Calculated properties

## LiTlAgCl3 (lithium thallium silver chloride) [P21/m]
r2SCAN+rVV10 results
E_hull: 53 meV atom⁻¹
E_coh per atom: 3.14 eV atom⁻¹
D_calc: 5.01 g cm⁻³
heat of formation with spin-orbit effects included: -1.257 eV atom⁻¹

## KAuTe (potassium gold telluride) [Pmma]
r2SCAN+rVV10 results
number of electrons in occupied 5p states per Te atom: 4.8
DOS-weighted average of E − E_VBM over occupied Te 5p states: -2.32 eV

## intermetallic La2Mg17 [P63/mmc]
r2SCAN results
average La Bader charge: 1.13 e

## Ba3Sc2AmO9 [P-3m1]
r2SCAN results
number of electrons in occupied 5f states per Am atom: 5.8
DOS-weighted average of E − E_VBM over occupied Am 5f states: -1.97 eV
number of electrons in occupied 2p states per O atom: 4.9
DOS-weighted average of E − E_VBM over occupied O 2p states: -2.13 eV

## MnGaCr2Te6 [R3]
r2SCAN+rVV10 results
stiffness matrix element C11: 94.3 GPa
stiffness matrix element C12: 42.4 GPa
stiffness matrix element C13: 43.4 GPa
stiffness matrix element C33: 83.6 GPa
stiffness matrix element C44: 23.0 GPa
stiffness matrix element C14: -2.2 GPa

## Mg2InIrO6 (magnesium indium iridium oxide) [R3]
r2SCAN results
average atomic basin volume of magnesium from Bader analysis: 4.7 Å^3
average atomic basin volume of indium from Bader analysis: 11.8 Å^3
average atomic basin volume of iridium from Bader analysis: 11.5 Å^3
average atomic basin volume of oxygen from Bader analysis: 12.9 Å^3

## intermetallic Mg2PtAl3 [P63/mmc]
r2SCAN results
Drude plasma frequency: 5.18 eV
rms electron group velocity at EF: 8.19 ×10⁵ m/s
λ × ρ0: 15.5 ×10⁻¹⁶ Ω m²
lowest Drude plasma frequency: 4.68 eV
largest intraband plasma frequency: 5.41 eV
electrical resistivity times electron mean free path (ρ·λ) for transport along the best axis: 14.9 ×10⁻¹⁶ Ω m²

## NbCrGa [Amm2]
HSE06 results
computed electronic band gap: 0.00 eV

## RbZnNpTe3 (rubidium zinc neptunium telluride) [Cmcm]
r2SCAN+rVV10 results
saturation magnetization: 0.22 T

## La2PtSe (lanthanum platinum selenide) [R-3m]
r2SCAN+rVV10 results
Drude plasma frequency: 2.47 eV
rms electron group velocity at EF: 4.03 ×10⁵ m/s
λ × ρ0: 34.1 ×10⁻¹⁶ Ω m²
lowest Drude plasma frequency: 1.64 eV
largest intraband plasma frequency: 2.79 eV
electrical resistivity times electron mean free path (ρ·λ) for transport along the best axis: 27.1 ×10⁻¹⁶ Ω m²

## Zn4B2S6O25 [P-3]
r2SCAN results
electron effective mass: 0.60 m0

## Gd2PuO6 (gadolinium plutonium oxide) [P-3m1]
r2SCAN shifted to the HSE06 gap results
computed absorption edge offset above Eg: 0.70 eV
direct absorption edge (α = 10 μm⁻¹): 2.41 eV
direct absorption coefficient at 589 nm: 0.29 per μm
photovoltaic efficiency limit of a 0.5 μm film from direct optical transitions: 13.0 %